compound & symmetry & case & functional & total energy per atom referenced to zero strain [meV atom⁻¹] & average in-plane normal stress (+ tensile, − compressive) [GPa] \\
\hline
MoO$_3$ & P6$_3$ & (10-10)-plane biaxial strain: +2.4% & PET-OMat-S (machine-learned potential) & 7.248 & 3.560 \\